First-principles data

Task: estimate the PBE+D3(BJ) result for a neutral niobium monovacancy (site 1 of 3) in NbSSe (P-6m2) (36-atom simulation cell).
Answer: density of electronic states g(E) within roughly 0.4 eV on either side of the Fermi level 0.688 states/eV per atom

Task: estimate the LDA result for an arsenic atom occupying a silicon lattice site (next to 2 Si, 4 Ti and 2 Zr) in ZrTi3Si8 (Amm2) (1/24 substitution) (remark: doubtful: it includes the strain energy of another functional's geometry).
Answer: ΔE_sub 0.32 eV

Q: What does PET-MAD-S 1.6 (machine-learned potential) give for a neutral Al vacancy (site 3 of 5) in WMoAl10 (P312) (36-atom cell, from the pure elements)?
A: The ΔEf is 1.75 eV.

Task: estimate the WC result for a (001)-oriented Fe2Pt3Ni surface (P2/m) (6.6 Å thin film).
Answer: density of electronic states g(E) within roughly 0.2 eV on either side of the Fermi level 1.134 states/eV per atom, spin polarization near EF -57.59 % and largest atomic spin magnetic moment 3.143 Bohr magnetons

Task: estimate the PBE+D3(BJ) result for Hf2Sn2Se3S5 (Cm).
Answer: direction-averaged hole mass mh (harmonic mean) 0.599 m_e and enthalpy of mixing ΔH_mix from the P3m1 end members HfSnS4 and HfSnSe4 -5.938 meV per atom

Task: estimate the PBEsol+D3 result for S substituting for P (site 1 of 2) in Zn3P2 (Ia-3) (1 in 16) (remark: doubtful: it includes the strain energy of another functional's geometry).
Answer: ΔE_sub -0.48 eV

Task: estimate the LDA result for a (111)-oriented fluorite-type CoSi2 surface (Fm-3m) (15.3 Å thin film) (remark: doubtful: it includes the strain energy of another functional's geometry).
Answer: specific surface energy 1.76 J/m^2

Task: estimate the HSE06@PBE result for AgPS3 (C2/m).
Answer: calculated band gap Eg 2.49 eV